DFT results

CaPd2As2 (space group I4/mmm) by revPBE -> mean density of states in a window of roughly ±0.2 eV centred on E_F 0.383 states/eV per atom
CoNiGeSi3, (11-20)-oriented film, ca. 8 Å thick by DFT-PBEsol -> mean density of states in a window of roughly ±0.2 eV centred on E_F 0.432 states/eV per atom
Ni3AuIn2 (space group I4mm) by DFT-PBEsol -> mean density of states in a window of roughly ±0.2 eV centred on E_F 0.661 states/eV per atom
Sn3S2Se3Te (space group Cm) by PBE+D3(BJ) (remark: doubtful) -> mean density of states in a window of roughly ±0.2 eV centred on E_F 0.096 states/eV per atom